{"compound": "InMe3 adsorbed on α-cristobalite SiO2(101) with 4.9 Si-CH3 per nm²", "system": "adsorbed without dissociation, 0.61/nm²", "method": "r²SCAN+rVV10", "net Bader charge of the adsorbate [e]": 0.02, "ΔE_vac on adsorption [eV]": 0.06}
{"compound": "ionizing electron–SbH2(NCO) collision in the gas phase that yields the SbH2 cation, a neutral NCO fragment and 2 free electrons", "method": "r²SCAN-D4//ωB97X-D3(BJ)", "remark": "not checked against measurements", "E_th (thermochemical, 0 K) [eV]": 11.92}
{"compound": "one K atom on defect-free freestanding single-layer 1H-WSe2", "method": "HSE06+rVV10 on r²SCAN+rVV10 geometries", "remark": "not checked against measurements", "activation energy for penetration of the sheet from the site where it lands [eV]": 8.39}
{"compound": "Mo", "space_group": "No. 229", "system": "Sn_Mo at the 1/2⟨111⟩ screw dislocation, Burgers vector b = 1/2⟨111⟩, ξ = ⟨111⟩, linear defect density of 1 per 8.1 Å", "method": "GGA-PBEsol", "remark": "the same calculation in r2SCAN missed its lab check in other metals", "dislocation binding energy E_b (E_b > 0 means attraction) [eV]": 0.58}
{"compound": "Mo(CO)6 adsorbate on a bare silicon (100) substrate, p(2×2) buckled-dimer surface", "system": "adsorbed without dissociation, 0.85/nm²", "method": "RPBE-D3//r²SCAN+rVV10", "remark": "the same calculation in r2SCAN+rVV10 missed its lab check; at best metastable, as a reacted form is lower in r2SCAN+rVV10", "E_ad (negative values indicate attraction to the surface) [eV]": -0.06}
{"compound": "Al substituting for Ti at the coincidence interface of C54 TiSi2(001) with Si-terminated 3C-SiC(111)", "system": "one solute atom in 0.59 nm², cells matched 3:7 at the surfaces, in-plane twist 10.7°, SiC strains 1.6% and 1%, abc setting ordered shortest to longest", "method": "r²SCAN", "remark": "not checked against measurements; an idealized interface, with no sites tried inside the SiC", "free surface segregation energy, bulk TiSi2 substitutional site → TiSi2 fracture surface (negative when surface-bound) [eV]": -2.09}
{"compound": "HfO2 in space group Pca2₁ (No. 29)", "system": "(111) film, biaxial strain ε = +1%, uniform switching, oxygen passing through the cation planes via the Pbcm structure", "method": "HSE06 on r²SCAN+rVV10 geometries", "computed energy band gap (at the transition state) [eV]": 5.82}
{"compound": "Ru(CO)2* → Ru(CO)* + CO* on Al-terminated RuAl(100)", "method": "harmonic transition-state theory on RPBE//rev-vdW-DF2", "log10 k_fwd (s⁻¹) at 200 °C": -11.0, "log10 k_fwd (s⁻¹) at 300 °C": -7.0, "log10 k_fwd (s⁻¹) at 400 °C": -4.1, "log10 k_b (s⁻¹ per site, unit coverages) at 300 °C": 4.2}
{"compound": "surface-fluorinated monoclinic HfO2(-111) (F coverage: 18.3 atoms/nm²)", "system": "reaction HfBr* + F* + HBr(g) → HfBr2* + HF(g) at a top Hf atom (originally bonded to already come out onto the surface, 6.3 Å from its site, and has 6 F), reconstructed surface, 1.31 nm² cell", "method": "r²SCAN+rVV10", "remark": "not checked against measurements; the surface has many rebuilt forms, and lower ones may exist; the surface is metastable, as it has a lower form", "ΔE_rxn for the ligand-uptake step [eV]": 0.26}
{"compound": "hydrogenated amorphous silicon carbide (SiC:H) with 42% H (modelled as Si40C44H60)", "system": "reaction Si-H + H2O → Si-OH + H2 of one molecule with one Si-H bond, at one 1.49 Å bond picked for a low transition state, with the attacked Si bonded to H at 1.49, C at 1.86, C at 1.90 and C at 1.92 Å, and the leaving H to 1 Si, with the molecule beside it, before it reacts", "method": "r²SCAN+rVV10", "remark": "the glass is a bond-switching model", "Bader effective charge of the Si being attacked [e]": 2.72, "Bader effective charge of the departing H atom [e]": -0.66, "Bader effective charge of the O atom originating from the molecule [e]": -1.23, "QTAIM charge of the transferred H atom [e]": 0.61}
{"compound": "the aqueous conversion of [Ta(C3H2O4)(OH)3(H2O)] (octahedral, singlet, ligand bound by 2 carboxyl O) to [Ta(C3H3O4)(OH)4(H2O)] (octahedral, singlet, ligand bound by 1 carboxyl O, protonated at carboxyl O)", "system": "balanced by liquid water; ligand, in any protonation state: malonate", "method": "ωB97M-V/SMD//B3LYP-D4 with 12 explicit outer waters and a learned potential's vibrations", "remark": "not checked against measurements; unsure by about 10 kJ/mol", "standard ΔG at 25 °C [kJ/mol]": 18.0}
{"compound": "Ru–CH2CHCHCH2 bond cleavage in adsorbed Ru(CH2CHCHCH2), giving Ru* + CH2CHCHCH2*, on Ru(0001)", "method": "rev-vdW-DF2", "remark": "this method puts whole depositions too far uphill", "ΔE_rxn (species adsorbed separately) [eV]": -0.19}
{"compound": "monoclinic (P21/c) HfO2 with Be on 3.12% of the cation sites and compensating vacancies on 1.56% of the O sites", "system": "stress-free, one quasi-random Hf31BeO63 cell", "method": "r²SCAN+rVV10", "remark": "not checked against measurements", "shortest edge length of the pseudo-cubic unit cell [Å]": 5.084, "pseudocubic lattice parameter b_pc, with a_pc ≤ b_pc ≤ c_pc [Å]": 5.174, "longest edge of the pseudocubic cell [Å]": 5.270}
{"compound": "single Re atom on suspended h-BN monolayer with a tetravacancy centred on one N whose 6 edge atoms are substituted by O", "method": "RPBE on r²SCAN+rVV10 geometries", "remark": "not checked against measurements", "activation energy for penetration of the sheet from the site where it lands [eV]": 2.01}
{"compound": "clean NiAl(110)", "system": "surface Al atom (bonded to 6 Ni and 2 Al, and to N of the adsorbate; 0.4 Å above the adsorbate-free surface's top heavy atom; one of 2 alike) beside intact adsorbed Zr(NMe2)4, adsorption density 1.08 nm⁻²", "method": "RPBE ΔSCF on r²SCAN+rVV10 geometries", "remark": "its lab check passed, but had no case like this; its calibration, in a metal, may not carry over", "Al 2p3/2 core-level binding energy relative to E_F (calibrated against one experimental peak) [eV]": 72.67}
{"compound": "rutile-type TiO2 with 2 In and 2 Ta substituted on the Ti sublattice per 8-formula-unit cell", "system": "lowest arrangement found, stress-free, space group Ima2, the ideal rutile cell's axes a ≤ b", "method": "DFT-LDA", "remark": "not checked against measurements; undoped rutile TiO2 comes out much too soft; includes local shifts around the defects", "mean Ti polar displacement ⟨u_a⟩ [Å]": 0.000, "mean Ti polar displacement ⟨u_b⟩ [Å]": 0.000, "average Ti polar off-centering along c [Å]": 0.056, "ionic dipole moment per unit volume from formal charges [μC/cm²]": 9.5}
{"compound": "gas-phase addition reaction of WO2Cl2 with CH3OH giving WO(CH3O)(OH)Cl2", "method": "ωB97M-V//ωB97X-D3(BJ)", "remark": "not checked against measurements", "enthalpy of activation at 298 K (singlet pathway, from separated reactants) [kJ/mol]": 36.3}
{"compound": "Cu2O(100) with bridging OH at an areal density of 5.6/nm², standing in for copper's native oxide", "system": "reaction [C2H5O]* + MoCl5 → Cl* + [C2H5O]MoCl4 at a full inhibitor layer of ethanol (bound by EtOH + OH* → C2H5O* + H2O; 5.6 per nm²), 1.43 nm² surface unit cell, gas-phase pressure of 10 Pa", "method": "transition-state theory on optB88-vdW//r²SCAN+rVV10", "remark": "not checked against measurements; from a constrained structure, not a true saddle; other bonds change too; the adsorbed precursor is ionized, so this holds only at about one per cell; with estimated vibrations", "log10(net TOF / s⁻¹) at 250 °C, without competing reactions": -0.3, "log10(net TOF / s⁻¹) at 400 °C, without competing reactions": -0.2, "log10(net TOF / s⁻¹) at 550 °C, without competing reactions": 0.0}
{"compound": "rutile-type TiO2 with 2 Ga and 1 Mo substituted on the Ti sublattice per 8-formula-unit cell", "system": "lowest-energy configuration found, zero stress, space group Imm2, ideal rutile axes a ≤ b", "method": "DFT-LDA", "remark": "the same calculation in r2SCAN+rVV10 missed its lab check; the cell is polar, so this may be a frozen ferroelectric's response; undoped rutile TiO2 comes out much too soft", "soft-mode frequency (E ∥ a) [cm-1]": 76, "frequency of the b-polarised soft phonon [cm-1]": 76, "soft TO mode frequency for E ∥ c [cm-1]": 131, "soft-mode fraction of the ionic dielectric constant along a": 0.45, "fraction of the b-axis ionic permittivity due to the soft mode": 0.45, "fraction of the c-axis ionic permittivity due to the soft mode": 0.39}
{"compound": "gas-phase reaction Nb(CH3O)5 → Nb(CH3O)3(HCHO) + CH3OH", "method": "r²SCAN+rVV10//PBE0-D3(BJ)", "remark": "the same calculation in ωB97M-V missed its lab check on main-group barriers; the saddle lies below the separated products", "activation enthalpy of an individual reaction step at 298 K [kJ/mol]": 162.9}
{"compound": "pristine Cu(111)", "system": "reaction Hf(OtBu)4 → Hf(OtBu)3* + OtBu* (Hf(OtBu)4 = tetrakis(tert-butoxo)hafnium) at a full inhibitor layer of butanethiol (bound by BuSH → C4H9S* + ½ H2; 6.1 per nm²), 1.48 nm² surface unit cell, gas-phase pressure of 10 Pa", "method": "transition-state theory on r²SCAN+rVV10", "remark": "not checked against measurements; a higher saddle may lie on the way; a product has no bond to the surface, and might desorb; a surface atom is drawn up, over an unknown barrier; an inhibitor lifts off the surface, over an unknown barrier; an unconfirmed saddle; includes a rearrangement of the surface; the inhibitors move aside, over an unknown barrier; the product can fall back, so it assumes a further step that takes 1 s; with estimated vibrations", "log10(net TOF / s⁻¹) at 150 °C, without competing reactions": -44.5, "log10(net TOF / s⁻¹) at 250 °C, without competing reactions": -39.1, "log10(net TOF / s⁻¹) at 350 °C, without competing reactions": -35.3}
{"compound": "Ta on Rh(111) in pseudomorphic registry", "system": "film thickness 1 ML", "method": "r²SCAN+rVV10", "remark": "the slab's magnetism may be an artefact", "Φ [eV]": 5.57, "shortest adlayer–Rh(substrate) interatomic distance, first adlayer [Å]": 2.73, "Bader charge per atom in the first layer [e]": 0.37, "surface-layer spin moment per atom, magnitude, from Hirshfeld analysis [μ_B]": 0.00, "top-layer ε_d relative to E_F [eV]": 0.91}
{"compound": "the gas-phase dissociation RhCl⁻ → Rh + Cl⁻", "method": "ωB97M-V//ωB97X-D3(BJ)", "remark": "not checked against measurements; spin-contaminated; a ground state's spin is unsure; an atom's spin-orbit lowering may be too small", "ΔE of dissociation at 0 K [eV]": 1.66}
{"compound": "ZrO2 (polar orthorhombic Pca2₁) doped with Ba on 3.12% of the cation sublattice and charge-balanced by vacancies on 1.56% of O sites", "system": "ε = +3% (biaxial), (001) film, Zr31BaO63 SQS supercell, uniform P reversal, spacer and polar layers trading places", "method": "r²SCAN+rVV10", "remark": "this method missed its lab check; the path passes a structure below both polar states; real films switch at far lower fields", "E_c (intrinsic, max. path slope, forward) [MV/cm]": 18.5, "E_c,int from the path's maximum slope, backward direction [MV/cm]": 18.3}
{"compound": "4H-SiC", "system": "N–C defect pair (N_i–C_i), 4H polytype, charge 0, spin 1/2, about C1 symmetry, nucleus: Si with 4 C at 1.85 to 1.90 Å, 2.76 Å from the atom with the most spin", "method": "PBEsol on HSE06 geometries", "remark": "this charge is never the stable one", "N↑ − N↓ in the atom's Voronoi cell [electrons]": 0.042}
{"compound": "the gas-phase dissociative electron attachment e⁻ + ScCl3(C2H4) → ScCl2(C2H4) + Cl⁻", "method": "r²SCAN-D4//ωB97X-D3(BJ)", "remark": "not checked against measurements", "E_th (thermochemical, 0 K) [eV]": 0.85}
{"compound": "gaseous benzotriazole", "method": "binary-encounter-Bethe (BEB) theory on Hartree-Fock orbitals with an ωB97M-V threshold", "remark": "not checked against measurements", "k_iz (Maxwellian, T_e = 2 eV) [m³/s]": 4.9e-16, "k_iz (Maxwellian, T_e = 3 eV) [m³/s]": 3.5e-15, "k_iz (Maxwellian, T_e = 5 eV) [m³/s]": 2.1e-14, "k_iz (Maxwellian, T_e = 10 eV) [m³/s]": 1.1e-13}
{"compound": "gas-phase dissociative electron attachment e⁻ + BCl2(Me-amd) → BCl2 + Me-amd⁻", "system": "Me-amd: N,N'-dimethylacetamidinato", "method": "B2GP-PLYP-D3(BJ)//ωB97X-D3(BJ)", "remark": "not checked against measurements", "E_th (thermochemical, 0 K) [eV]": 3.63}
{"compound": "pristine am-InGaZnO4 surface", "system": "surface Zn atom (bonded to 3 O, and to N of the adsorbate; 1.6 Å below the adsorbate-free surface's top heavy atom) beside intact adsorbed In(NMe2)3, adsorption density 0.86 nm⁻²", "method": "PBEsol ΔSCF on r²SCAN+rVV10 geometries", "remark": "its lab check passed, but had no case like this; one small patch, and a learned potential made the glass; its calibration, in a metal, may not carry over", "Zn 2p3/2 XPS binding energy referred to the vacuum level of the surface before adsorption and calibrated to a single measured peak [eV]": 1027.25}
{"compound": "process SiF3(CH3) + H2O → CH4 + SiF3(OH) in the aqueous phase", "system": "purely implicit solvation in pure water, undissociated molecules at 1 M", "method": "r²SCAN-D4/SMD//B3LYP-D4", "remark": "checked against only a few measurements", "change in Gibbs energy on reaction at 25 °C [kJ/mol]": -86.6}
{"compound": "CoSi2(111) (bare, Si-Co-Si termination)", "system": "Si atom (in ClHSi; bonded to H and Cl, and to Co and Si of the surface) of reacted SiH2Cl2 (split into ClH2Si (on Co and Si) and Cl (on Co and Si)), adsorption density 0.91 nm⁻²", "method": "r²SCAN+rVV10", "remark": "other products may be lower", "d_Si-H [Å]": 1.48, "d_Si-Cl [Å]": 2.06, "Si(adsorbate)-Co(surface) bond distance [Å]": 2.20, "silicon–silicon bond length to the surface [Å]": 2.44, "Δz above the uppermost heavy atom of the adsorbate-free surface [Å]": 1.7}
{"compound": "two-atom system of uncharged Co and Nb in free space", "system": "head-on approach along the lowest potential curve found, at the stated c.m. energy", "method": "scalar-relativistic r²SCAN", "remark": "not checked against measurements", "internuclear separation at closest approach for E = 300 eV [Å]": 0.796, "internuclear separation at closest approach for E = 1000 eV [Å]": 0.597, "internuclear separation at closest approach for E = 3000 eV [Å]": 0.4172}